Simulation summary

## InZr₂C MAX phase, Zrᵢ⁰, 32-atom supercell, referenced to the pure elements
GGA-PBEsol results
defect formation enthalpy ΔHf: 3.76 eV

## Co₂MnGe (space group Fm3̄m), Vac(Co)⁰, 32-atom supercell, referenced to the pure elements
GGA-PBE results
defect formation enthalpy ΔHf: 0.76 eV

## Ge₃Si₅ (space group Amm2), Siᵢ⁰, +4.5% biaxial (001) strain, 32-atom supercell, Ge-rich conditions
PET-OMat-S (machine-learned potential) results
defect formation enthalpy ΔHf: 2.96 eV

## AlTaZrC (space group P3̄m1), Alᵢ⁰, 32-atom supercell, referenced to the pure elements
GGA-PBE results
remark: doubtful
defect formation enthalpy ΔHf: 0.60 eV

## In₃AsSb₂ (space group Cm), Sb(As)⁰, 30-atom supercell, referenced to the pure elements
GGA-PBE results
defect formation enthalpy ΔHf: 0.24 eV

## ZrHfCs₄I₁₂ (space group R3̄m), Vac(I)⁰ (next to 1 Hf), 36-atom supercell, referenced to the pure elements
PET-OMat-S (machine-learned potential) results
defect formation enthalpy ΔHf: 1.98 eV

## Ti₂CN (space group R3̄m), Vac(N)⁰, 28-atom supercell, referenced to the pure elements
LDA results
defect formation enthalpy ΔHf: 3.14 eV

## YSc3InN5 (space group R3m), neutral Y-on-Sc antisite (site 2 of 3), 30-atom cell, from the pure elements
GGA-PBEsol results
defect formation enthalpy ΔHf: 0.52 eV

## zinc-blende ZnS (space group F-43m), neutral H interstitial, 32-atom cell, Zn-rich
vdW-DF-cx results
remark: doubtful: it includes the strain energy of another functional's geometry
defect formation enthalpy ΔHf: 2.45 eV

## trigonal Se (space group P3₂21), Seᵢ⁰, 27-atom supercell, referenced to the pure elements
LDA results
remark: doubtful: it includes the strain energy of another functional's geometry
defect formation enthalpy ΔHf: 1.70 eV

## nevskite (BiSe) (space group P3̄m1), Vac(Se)⁰ (site 1 of 3), selenium-rich, 36 atoms/cell
revPBE+D3(BJ) results
defect formation enthalpy ΔHf: 2.03 eV

## ilmenite FeTiO₃ (space group R3̄), Vac(Fe)⁰, 40-atom supercell, referenced to the pure elements
GGA-PBEsol results
defect formation enthalpy ΔHf: 0.29 eV